Calculated properties

| crystal | symmetry | case | theory | remark | result |
|---|---|---|---|---|---|
| La4AsSe7 | #115 | on the lattice of La4AsTe7 | PBEsol | - | mean distance to the nearest neighbour 3.185 Å; mean distance from the Se site to its first shell of neighbours 3.236 Å |
| MgVO2 | #12 | - | PBEsol | doubtful: differences from other cells or methods may come from unequal k-meshes, smearings or other settings | largest spin moment on one atom 1.955 μB |
| AgKMnTe2 | #119 | - | r2SCAN | - | net moment 0.00 μB/atom |
| tantalum monoboride | #62 | - | PET-MAD-S 1.6 (machine-learned potential) | - | shear modulus (Hill average) 206.5 GPa; Young's modulus (Hill average) 484.7 GPa; Poisson's ratio (Hill average) 0.173; longitudinal speed of sound in a polycrystal 6.073 km/s; transverse speed of sound in a polycrystal 3.817 km/s; elastic Debye temperature 558.7 K |